Simulation summary

1. Zn on Hf's site near the interface of amorphous HfO2 on amorphous In3GaZn2O8, 1.7 Å into the amorphous HfO2 from interface 2, at a site bonded to 6 O: r²SCAN (remark: one site in one model; a metastable level in HSE06; not converged with the cell's size; the same calculation in HSE06 missed its lab check) thermodynamic transition level ε(-1/-2) relative to the valence band maximum of amorphous In3GaZn2O8 0.55 eV
2. interstitial O near the interface of amorphous Al2O3 on amorphous In3GaZn2O8, 2.9 Å into the amorphous Al2O3 from interface 2, bonded to 2 Al + 1 In at charge +2, bonded to 2 Al + 1 Zn at charge -2: HSE06 (remark: one site in one model; includes a wider rearrangement of the stack; the defect moves or rebonds away from this site; its depth differs with its charge; this method missed its lab check) thermodynamic transition level ε(+2/+1) relative to the valence band maximum of amorphous In3GaZn2O8 0.69 eV, trap level (+2/+1) below E_C of a-In3GaZn2O8 1.58 eV, thermodynamic transition level ε(+2/+1) relative to the valence band maximum of amorphous Al2O3 1.16 eV, trap level (+2/+1) below E_C of a-Al2O3 4.28 eV